HfO₂ in the antipolar Pbca structure, dual-substituted on the cation sublattice with 6.25% Ba and 6.25% W, stress-free, one quasi-random Hf28Ba2W2O64 cell | r2SCAN+rVV10 | average volume per cation 33.74 Å^3
C₆H₆* → CHCHCHCHCHCH* on Rh(100) | RPBE//rev-vdW-DF2 | barrier height from the adsorbed reactant to the transition state 1.63 eV | transition-state energy referenced to the vapour-phase reactant 0.42 eV
amorphous oxide of In and Ga in the atomic ratio 1:5, O atom (neighbours Ga at 1.89 Å (which has 4 O), Ga at 1.90 Å (4 O), Ga at 2.02 Å (4 O); 1.98 Å from the defect) at an O vacancy (charge 0; the missing O was bonded to 3 Ga; nearest metals Ga at 1.5 Å, Ga at 1.7 Å, Ga at 1.9 Å, Ga at 3.6 Å and Ga at 3.6 Å), 1 eV broadening, energy scale calibrated to ZnO's measured peak | r2SCAN with half a core hole (remark: not checked against measurements; a learned potential made the glass) | maximum cross-section σ_max of the 1st of 5 O K-edge absorption peaks 0.76 Mb | oxygen K-edge photoabsorption cross section at peak 2 of 5 0.76 Mb | σ_peak (O K-edge XAS, peak 3 of 5) 0.87 Mb | O K-edge absorption cross section at the 4th of 5 peaks 0.90 Mb | O K-edge absorption cross section at the 5th of 5 peaks 0.88 Mb
complex of one oxygen vacancy and 2 hydrogen atoms near the m-HfO₂(001)/a-SiO₂ interface, 2.5 Å into the monoclinic HfO2 from interface 1 | HSE06 (remark: one site in one model; a metastable level; this method missed its lab check) | ε(+2/+1) − E_VBM (monoclinic HfO₂) 4.43 eV | ε(+1/0) − E_VBM (monoclinic HfO₂) 2.87 eV | ε(0/-1) − E_VBM (monoclinic HfO₂) 5.28 eV | ε(-1/-2) − E_VBM (monoclinic HfO₂) 5.11 eV
HCO adsorbed on Ir(100) | r2SCAN+rVV10//rev-vdW-DF2 (remark: the same calculation in rev-vdW-DF2 missed its lab check) | formation energy taking CH₄(g), H₂O(g) and H₂(g) as reference states 0.75 eV
SiO2 on relaxed Si0.5Ge0.5(001), O atom (bonded to 2 Si at 1.61 to 1.65 Å with an angle of 134°; 3.4 Å from the defect's centre; 1.3 Å into the amorphous SiO2 from the interface) at a Ge dangling bond (backed by two Si and one Ge) (charge -1; 0.7 Å into the Si0.5Ge0.5 from the interface) in a stack | r2SCAN ΔSCF on HSE06 geometries (remark: atoms' shifts narrowly missed their lab check; one small model of the interface; the alloy is an ordered stand-in) | O 1s BE shift vs. the same atom without the defect -0.74 eV
wurtzite AlN with Li on 12.5% of the cation sites and P on 12.5% of the cation sites, stress-free, one quasi-random Al36Li6P6N48 cell, uniform polarization reversal through the layered hexagonal structure | PBEsol (remark: the same calculation in r2SCAN+rVV10 missed its lab check; real films switch at far lower fields) | intrinsic coercive field from the maximum slope of the switching path, forward 17.1 MV/cm | intrinsic coercive field for backward switching, from the steepest slope of the energy path 25.4 MV/cm
adsorbate-free Ru (0001) facet, C atom (bonded to H and 2 C, and to Ru of the surface; one of 4 alike) of intact adsorbed benzotriazole, coverage 0.99 per nm² | r2SCAN ΔSCF on r2SCAN+rVV10 geometries (remark: not checked against measurements) | core-level C 1s binding-energy shift (relative to C bonded to H and 2 C in gaseous benzotriazole, a mean over 4 such atoms, after adding the adsorbate-free surface's work function) -1.29 eV | initial-state part of the C 1s shift (relative to C bonded to H and 2 C in gaseous benzotriazole, a mean over 4 such atoms, after adding the adsorbate-free surface's work function) 1.39 eV | final-state (screening) part of the C 1s shift (relative to C bonded to H and 2 C in gaseous benzotriazole, a mean over 4 such atoms, after adding the adsorbate-free surface's work function) -2.68 eV
aqueous conversion of [Mo(C6H4O2)(OH)2(H2O)2] (distorted octahedral, triplet, ligand bound by 2 phenolic O) to [MoO(C6H4O2)(H2O)3] (octahedral, singlet, ligand bound by 2 phenolic O), balanced by liquid water; ligand, in any protonation state: catecholate | r2SCAN-D4/SMD//B3LYP-D4 with no outer waters (remark: not checked against measurements) | ΔG° at 25 °C 45.3 kJ mol⁻¹
amorphous oxide of In and Ga in the atomic ratio 1:1, Ga atom (neighbours O at 1.95, 1.95, 1.97 and 1.97 Å; H at 1.55 Å; nearest metal In at 2.82 Å; 1.55 Å from the defect) at interstitial H (charge -1; as H on metal; nearest metals Ga at 1.5 Å, In at 2.0 Å, In at 2.8 Å, Ga at 3.1 Å and In at 3.5 Å) | r2SCAN (remark: not checked against measurements; a learned potential made the glass; usually not the lowest form at this charge; without the cell's charged background, about 0.2 eV higher per unit of positive charge; with the core hole its sign may differ) | Ga 1s XPS binding energy shift (initial-state approximation) referenced to the mean of all Ga sites in the defect-free film -0.02 eV | change in the atom's initial-state Ga 1s binding energy on introducing the defect -0.17 eV
m-HfO₂, nearest-neighbor Ba_Hf–Cuᵢ pair, charge 0, spin 1/2, about C1 symmetry, nucleus: Hf with 7 O at 2.06 to 2.22 Å and 1 Cu at 2.55 Å, 2.55 Å from the atom with the most spin | HSE06 | Voronoi atomic spin population ρ -0.005 electrons | atomic d spin population ρ_d (PAW sphere) -0.004 electrons
*Si₃H₈ decomposition to *SiH₃SiH₂ + *SiH₃ over the Si-terminated (101̄2) facet of NbSi₂ already covered by 5.2 I adatoms per nm², 1.53 nm² cell | RPBE//rev-vdW-DF2 (remark: an adsorbed state may be short-lived; DFT didn't follow the whole path; the reactant is unbound in this method, so this means little) | barrier height from the adsorbed reactant to the transition state 1.30 eV
the reaction Cu(hfac)(cod)* → Cu(hfac)* + cod* on Al-terminated θ-CuAl2(001) precovered with 3.8 CH3 per nm², 1.83 nm² cell, cod: 1,5-cyclooctadiene, hfac: hexafluoroacetylacetonate | optB88-vdW//rev-vdW-DF2 (remark: the same calculation in rev-vdW-DF2 missed its lab check on clean surfaces' barriers; the saddle has no imaginary mode on a rigid slab; the surface itself rearranges; the search may have missed a lower arrangement of the layer; further bonds break past the saddle) | transition-state energy referenced to the vapour-phase reactant -2.93 eV
unsupported 6-cation-layer ZrO₂ (111) slab cleaved from the monoclinic P21/c phase, bare, doped with 1 Sr for Zr and 1 O vacancy per 49 Å² cell, dopants in the second cation layer | PBEsol on r2SCAN+rVV10 geometries (remark: not checked against measurements; includes a lasting rearrangement of the host) | solution energy E_sol referenced to NaCl-type SrO and monoclinic ZrO₂ 0.145 eV per Sr | change in E_vac(dopant side) − E_vac(far side) due to doping -0.46 eV
α-cristobalite SiO₂ (101) with silanol number α_OH = 4.9 nm⁻² (single silanols), C atom (in CH3F4W; bonded to 3 H and W) of the adsorbed product of the step O-WF5* + AlMe3 → O-WMeF4* + AlMe2F (earlier: WF6 binds at O-H and loses F as HF), coverage 0.61 per nm² | r2SCAN ΔSCF on r2SCAN+rVV10 geometries (remark: its lab check passed, but had no case like this; the product may have lower forms) | E_B(C 1s) (adsorbate-free surface E_vac = 0, calibrated to one experimental line) 289.87 eV
S on O's site near the interface of amorphous HfO2 on monolayer MoS2, 1.2 Å into the amorphous HfO2 from interface 1, at a site bonded to 3 Hf | HISS (remark: one site in one model; one charge is only metastable; includes a wider rearrangement of the stack; not converged with the cell's size; the same calculation in HSE06 missed its lab check) | Fermi level at the +4/+3 charge-state crossover, relative to the monolayer MoS₂ VBM 2.17 eV